r²SCAN run on amorphous InGaZnO4 with a low mass density of 5.24 g cm⁻³, O atom (bonded to 2 Ga and 2 Zn; 3.80 Å from the defect) at an O vacancy (charge 0; the missing O was bonded to 2 In and 2 Zn; nearest metals In at 1.7 Å, Zn at 1.9 Å, In at 2.1 Å, Zn at 2.1 Å and Ga at 3.4 Å) (remark: such values missed their lab check; a learned potential made the glass) finished: ¹⁷O quadrupole coupling constant (C_Q) = -2.89 MHz, asymmetry ηQ of the quadrupole coupling tensor = 0.45